{"formula": "In₂GaAl₂As₅(010)", "sg": "Cm", "case": "8.3 Å thick film", "xc": "DFT-PBEsol", "mean distance to the closest neighbouring atom [Å]": 2.478, "film thickness (nucleus to nucleus) [Å]": 6.941, "shortest interatomic distance [Å]": 2.429}
{"formula": "Y₂SSe₂", "sg": "P6̄m2", "case": "substitutional Bi impurity at the S site (Bi_S), at a (0001) biaxial strain of -1% (ordered structure's axes), site fraction 1/7", "xc": "PBE0", "calculated width of the largest electronic gap close to EF [eV]": 0.767, "calculated gap between the highest occupied and lowest unoccupied levels [eV]": 0.000}